DFT results

ScPdGa in P-6m2, (11-20) surface, 6.5 Å film by r2SCAN -> density of electronic states g(E) within roughly 0.2 eV on either side of the Fermi level 0.826 states/eV per atom
Fe4Pt(110) slab in #87, thickness t = 9.2 Å by r2SCAN -> density of electronic states g(E) within roughly 0.2 eV on either side of the Fermi level 0.730 states/eV per atom, spin polarization near the Fermi level -57.24 %, maximum local spin moment 3.268 Bohr magnetons
WMoGeSi3(010) slab in #63, thickness t = 4.0 Å by HSE06 -> density of electronic states g(E) within roughly 0.2 eV on either side of the Fermi level 0.663 states/eV per atom
VRuRhZn(110) slab in #216, thickness t = 6.3 Å by r2SCAN -> density of electronic states g(E) within roughly 0.2 eV on either side of the Fermi level 0.856 states/eV per atom
PrAgPb in #186 by r2SCAN (remark: not the ground state) -> density of electronic states g(E) within roughly 0.2 eV on either side of the Fermi level 1.537 states/eV per atom, spin polarization near the Fermi level 87.99 %, maximum local spin moment 2.026 Bohr magnetons
ScAlGe(100) slab in #63, thickness t = 9.8 Å by PBEsol -> density of electronic states g(E) within roughly 0.2 eV on either side of the Fermi level 0.499 states/eV per atom
V4Pd(100) slab in #69, thickness t = 10.7 Å by HSEsol -> density of electronic states g(E) within roughly 0.2 eV on either side of the Fermi level 0.754 states/eV per atom
Hf6FeNi(100) slab in #139, thickness t = 11.2 Å by r2SCAN -> density of electronic states g(E) within roughly 0.2 eV on either side of the Fermi level 0.905 states/eV per atom
Mg2La3In(110) slab in #123, thickness t = 13.8 Å by HSE06 -> density of electronic states g(E) within roughly 0.2 eV on either side of the Fermi level 0.741 states/eV per atom
Y3NiGa3Si2(10-10) slab in #189, thickness t = 5.9 Å by r2SCAN+rVV10 -> density of electronic states g(E) within roughly 0.2 eV on either side of the Fermi level 0.298 states/eV per atom
Mg4NiCu(101) slab in #124, thickness t = 6.0 Å by TM -> density of electronic states g(E) within roughly 0.2 eV on either side of the Fermi level 0.565 states/eV per atom
PtBi2Se in #166 by r2SCAN+SOC -> density of electronic states g(E) within roughly 0.2 eV on either side of the Fermi level 0.476 states/eV per atom, Fermi velocity averaged over the Fermi surface 8.074 10⁵ m/s
BaAg4Sb2(100) slab in #136, thickness t = 8.5 Å by r2SCAN -> density of electronic states g(E) within roughly 0.2 eV on either side of the Fermi level 0.228 states/eV per atom
Ta2W in I4/mmm by mBEEF -> density of electronic states g(E) within roughly 0.2 eV on either side of the Fermi level 0.927 states/eV per atom, Fermi velocity averaged over the Fermi surface 5.336 10⁵ m/s
NbV4W5(110) slab in #123, thickness t = 4.4 Å by PBEsol -> density of electronic states g(E) within roughly 0.2 eV on either side of the Fermi level 1.385 states/eV per atom
Ir6Zn5Ge(010) slab in #65, thickness t = 12.7 Å by HSE06 -> density of electronic states g(E) within roughly 0.2 eV on either side of the Fermi level 0.295 states/eV per atom